Calculations on Y6OsCl10 in P-1 with r²SCAN+rVV10 yield an electron occupation of the 4d subshell per yttrium atom of 1.7, an occupied Y 4d band centre relative to the VBM of -3.48 eV, an electron occupation of the 5d subshell per osmium atom of 7.1, an occupied Os 5d band centre relative to the VBM of -2.35 eV, an electron occupation of the 3p subshell per chlorine atom of 5.4 and an occupied Cl 3p band centre relative to the VBM of -5.89 eV. Calculations on Ba2NdNbO6 in C2/m with r²SCAN yield an electron occupation of the 5p subshell per barium atom of 5.9, an occupied Ba 5p band centre relative to the VBM of -10.65 eV, an electron occupation of the 5d subshell per neodymium atom of 1.4, an occupied Nd 5d band centre relative to the VBM of -2.17 eV, an electron occupation of the 4d subshell per niobium atom of 2.5 and an occupied Nb 4d band centre relative to the VBM of -3.00 eV.